Calculated properties

Compound & Space group & Method & Result \\
\hline
Ca3RhPd2 & Cmmm & DFT (r2SCAN) & plasma frequency 4.11 eV; rms Fermi velocity 6.00 ×10⁵ m/s; resistivity times mean free path 19.0 ×10⁻¹⁶ Ω m²; lowest plasma frequency 3.82 eV; highest plasma frequency 4.61 eV; resistivity times mean free path along best axis 14.3 ×10⁻¹⁶ Ω m² \\
La2IrAu3Ga4 & P-4m2 & DFT (r2SCAN) & plasma frequency 4.03 eV; rms Fermi velocity 5.19 ×10⁵ m/s; resistivity times mean free path 16.2 ×10⁻¹⁶ Ω m²; lowest plasma frequency 1.73 eV; highest plasma frequency 4.78 eV; resistivity times mean free path along best axis 11.5 ×10⁻¹⁶ Ω m² \\
Sn2SbTe & I41/amd & r2SCAN+rVV10 & plasma frequency 5.76 eV; rms Fermi velocity 10.2 ×10⁵ m/s; resistivity times mean free path 16.1 ×10⁻¹⁶ Ω m²; lowest plasma frequency 4.66 eV; highest plasma frequency 6.24 eV; resistivity times mean free path along best axis 14.1 ×10⁻¹⁶ Ω m² \\
Ca2Au5Ge2 & P4/mmm & DFT (r2SCAN) & plasma frequency 5.52 eV; rms Fermi velocity 9.71 ×10⁵ m/s; resistivity times mean free path 16.2 ×10⁻¹⁶ Ω m²; lowest plasma frequency 5.32 eV; highest plasma frequency 5.62 eV; resistivity times mean free path along best axis 15.5 ×10⁻¹⁶ Ω m² \\
Ca2Ni2Si & C2/c & DFT (r2SCAN) & plasma frequency 3.38 eV; rms Fermi velocity 3.95 ×10⁵ m/s; resistivity times mean free path 18.6 ×10⁻¹⁶ Ω m²; lowest plasma frequency 1.67 eV; highest plasma frequency 5.35 eV; resistivity times mean free path along best axis 7.98 ×10⁻¹⁶ Ω m² \\
TiCoNi & P-3m1 & DFT (r2SCAN) & plasma frequency 3.54 eV; rms Fermi velocity 3.14 ×10⁵ m/s; resistivity times mean free path 14.5 ×10⁻¹⁶ Ω m²; lowest plasma frequency 3.50 eV; highest plasma frequency 3.63 eV; resistivity times mean free path along best axis 14.2 ×10⁻¹⁶ Ω m² \\
Fe2Sb3Te & Pm & DFT (r2SCAN) & plasma frequency 2.62 eV; rms Fermi velocity 4.46 ×10⁵ m/s; resistivity times mean free path 34.1 ×10⁻¹⁶ Ω m²; lowest plasma frequency 1.48 eV; highest plasma frequency 3.99 eV; resistivity times mean free path along best axis 15.4 ×10⁻¹⁶ Ω m² \\
Au5ZnBi & P4/mmm & DFT (r2SCAN) & plasma frequency 5.81 eV; rms Fermi velocity 9.54 ×10⁵ m/s; resistivity times mean free path 14.9 ×10⁻¹⁶ Ω m²; lowest plasma frequency 5.47 eV; highest plasma frequency 5.98 eV; resistivity times mean free path along best axis 14.0 ×10⁻¹⁶ Ω m² \\
GaTiSe3 & P21/m & r2SCAN+rVV10 & plasma frequency 0.92 eV; rms Fermi velocity 2.10 ×10⁵ m/s; resistivity times mean free path 135 ×10⁻¹⁶ Ω m²; lowest plasma frequency 0.06 eV; highest plasma frequency 1.40 eV; resistivity times mean free path along best axis 65.9 ×10⁻¹⁶ Ω m² \\
TiSnSe4 & P2/m & r2SCAN+rVV10 & plasma frequency 1.89 eV; rms Fermi velocity 3.50 ×10⁵ m/s; resistivity times mean free path 52.7 ×10⁻¹⁶ Ω m²; lowest plasma frequency 1.34 eV; highest plasma frequency 2.13 eV; resistivity times mean free path along best axis 38.3 ×10⁻¹⁶ Ω m² \\
NpMn2Ge2 & I4/mmm & DFT (r2SCAN) & plasma frequency 1.63 eV; rms Fermi velocity 2.60 ×10⁵ m/s; resistivity times mean free path 51.7 ×10⁻¹⁶ Ω m²; lowest plasma frequency 1.52 eV; highest plasma frequency 1.84 eV; resistivity times mean free path along best axis 41.6 ×10⁻¹⁶ Ω m² \\
Ca2RhPd3Ge4 & P-4m2 & DFT (r2SCAN) & plasma frequency 4.51 eV; rms Fermi velocity 5.89 ×10⁵ m/s; resistivity times mean free path 15.2 ×10⁻¹⁶ Ω m²; lowest plasma frequency 2.16 eV; highest plasma frequency 5.31 eV; resistivity times mean free path along best axis 10.9 ×10⁻¹⁶ Ω m² \\
CsCuAm2Se4 & Cmcm & r2SCAN+rVV10 & plasma frequency 1.30 eV; rms Fermi velocity 1.70 ×10⁵ m/s; resistivity times mean free path 54.4 ×10⁻¹⁶ Ω m²; lowest plasma frequency 0.88 eV; highest plasma frequency 1.65 eV; resistivity times mean free path along best axis 36.2 ×10⁻¹⁶ Ω m² \\
PtCu4Au5 & P4/mmm & DFT (r2SCAN) & plasma frequency 7.11 eV; rms Fermi velocity 9.53 ×10⁵ m/s; resistivity times mean free path 9.73 ×10⁻¹⁶ Ω m²; lowest plasma frequency 7.09 eV; highest plasma frequency 7.12 eV; resistivity times mean free path along best axis 8.94 ×10⁻¹⁶ Ω m² \\
BaMg9Rh2 & I41/amd & DFT (r2SCAN) & plasma frequency 3.06 eV; rms Fermi velocity 4.07 ×10⁵ m/s; resistivity times mean free path 23.0 ×10⁻¹⁶ Ω m²; lowest plasma frequency 2.96 eV; highest plasma frequency 3.24 eV; resistivity times mean free path along best axis 21.1 ×10⁻¹⁶ Ω m² \\
MnIr2Te6 & C2/m & DFT (r2SCAN) & plasma frequency 2.90 eV; rms Fermi velocity 4.61 ×10⁵ m/s; resistivity times mean free path 29.0 ×10⁻¹⁶ Ω m²; lowest plasma frequency 2.50 eV; highest plasma frequency 3.39 eV; resistivity times mean free path along best axis 21.8 ×10⁻¹⁶ Ω m² \\
HfTa2 & P63/mmc & DFT (r2SCAN) & plasma frequency 3.15 eV; rms Fermi velocity 2.12 ×10⁵ m/s; resistivity times mean free path 11.4 ×10⁻¹⁶ Ω m²; lowest plasma frequency 2.77 eV; highest plasma frequency 3.33 eV; resistivity times mean free path along best axis 10.0 ×10⁻¹⁶ Ω m² \\
SrRh6Bi4 & P-6m2 & DFT (r2SCAN) & plasma frequency 2.85 eV; rms Fermi velocity 3.55 ×10⁵ m/s; resistivity times mean free path 23.3 ×10⁻¹⁶ Ω m²; lowest plasma frequency 2.73 eV; highest plasma frequency 3.07 eV; resistivity times mean free path along best axis 21.5 ×10⁻¹⁶ Ω m² \\
Sc2Pt3Al & R-3m & DFT (r2SCAN) & plasma frequency 4.46 eV; rms Fermi velocity 5.38 ×10⁵ m/s; resistivity times mean free path 13.9 ×10⁻¹⁶ Ω m²; lowest plasma frequency 3.30 eV; highest plasma frequency 6.15 eV; resistivity times mean free path along best axis 7.60 ×10⁻¹⁶ Ω m² \\
Co4RhIr & F-43m & DFT (r2SCAN) & plasma frequency 5.48 eV; rms Fermi velocity 4.87 ×10⁵ m/s; resistivity times mean free path 9.60 ×10⁻¹⁶ Ω m²; spin polarisation of current 39 % \\
TiNb4B6 & Cmmm & DFT (r2SCAN) & plasma frequency 4.16 eV; rms Fermi velocity 5.93 ×10⁵ m/s; resistivity times mean free path 17.7 ×10⁻¹⁶ Ω m²; lowest plasma frequency 4.00 eV; highest plasma frequency 4.46 eV; resistivity times mean free path along best axis 15.5 ×10⁻¹⁶ Ω m² \\
cubic double perovskite Sr2CrReO6 & - & r2SCAN+U & plasma frequency 2.38 eV; rms Fermi velocity 3.23 ×10⁵ m/s; resistivity times mean free path 28.8 ×10⁻¹⁶ Ω m²; spin polarisation of current -100 % \\
AgSeS & P2/m & DFT (r2SCAN) & plasma frequency 4.58 eV; rms Fermi velocity 6.29 ×10⁵ m/s; resistivity times mean free path 15.2 ×10⁻¹⁶ Ω m²; lowest plasma frequency 4.27 eV; highest plasma frequency 5.05 eV; resistivity times mean free path along best axis 12.6 ×10⁻¹⁶ Ω m² \\
Ca7Pt2Au2 & Imm2 & DFT (r2SCAN) & plasma frequency 3.10 eV; rms Fermi velocity 4.95 ×10⁵ m/s; resistivity times mean free path 26.3 ×10⁻¹⁶ Ω m²; lowest plasma frequency 3.05 eV; highest plasma frequency 3.18 eV; resistivity times mean free path along best axis 25.2 ×10⁻¹⁶ Ω m² \\
La2Rh5SnB2 & P4/mbm & DFT (r2SCAN) & plasma frequency 4.05 eV; rms Fermi velocity 5.68 ×10⁵ m/s; resistivity times mean free path 18.2 ×10⁻¹⁶ Ω m²; lowest plasma frequency 2.87 eV; highest plasma frequency 5.72 eV; resistivity times mean free path along best axis 9.33 ×10⁻¹⁶ Ω m² \\
SrNiZrS3 & Cmcm & DFT (r2SCAN) & plasma frequency 0.50 eV; rms Fermi velocity 1.39 ×10⁵ m/s; resistivity times mean free path 293 ×10⁻¹⁶ Ω m²; lowest plasma frequency 0.23 eV; highest plasma frequency 0.69 eV; resistivity times mean free path along best axis 166 ×10⁻¹⁶ Ω m² \\
Hf3TiRh2 & P4mm & DFT (r2SCAN) & plasma frequency 3.95 eV; rms Fermi velocity 3.97 ×10⁵ m/s; resistivity times mean free path 13.7 ×10⁻¹⁶ Ω m²; lowest plasma frequency 3.38 eV; highest plasma frequency 4.20 eV; resistivity times mean free path along best axis 12.0 ×10⁻¹⁶ Ω m² \\
Ca3CuAl3 & C2/m & DFT (r2SCAN) & plasma frequency 3.64 eV; rms Fermi velocity 4.34 ×10⁵ m/s; resistivity times mean free path 18.3 ×10⁻¹⁶ Ω m²; lowest plasma frequency 2.40 eV; highest plasma frequency 5.04 eV; resistivity times mean free path along best axis 10.5 ×10⁻¹⁶ Ω m² \\
IrS2 & C2/m & DFT (r2SCAN) & plasma frequency 2.04 eV; rms Fermi velocity 2.73 ×10⁵ m/s; resistivity times mean free path 33.4 ×10⁻¹⁶ Ω m²; lowest plasma frequency 1.52 eV; highest plasma frequency 2.36 eV; resistivity times mean free path along best axis 25.2 ×10⁻¹⁶ Ω m² \\
La3Ru2Pd & P4/mmm & DFT (r2SCAN) & plasma frequency 3.90 eV; rms Fermi velocity 5.98 ×10⁵ m/s; resistivity times mean free path 20.3 ×10⁻¹⁶ Ω m²; lowest plasma frequency 2.10 eV; highest plasma frequency 4.54 eV; resistivity times mean free path along best axis 15.2 ×10⁻¹⁶ Ω m² \\
ScSi2 & I41/amd & DFT (r2SCAN) & plasma frequency 4.81 eV; rms Fermi velocity 6.03 ×10⁵ m/s; resistivity times mean free path 14.1 ×10⁻¹⁶ Ω m²; lowest plasma frequency 2.58 eV; highest plasma frequency 5.59 eV; resistivity times mean free path along best axis 10.6 ×10⁻¹⁶ Ω m² \\
YMgRh2 & P4/mmm & DFT (r2SCAN) & plasma frequency 5.11 eV; rms Fermi velocity 7.12 ×10⁵ m/s; resistivity times mean free path 14.0 ×10⁻¹⁶ Ω m²; lowest plasma frequency 4.54 eV; highest plasma frequency 5.38 eV; resistivity times mean free path along best axis 13.2 ×10⁻¹⁶ Ω m² \\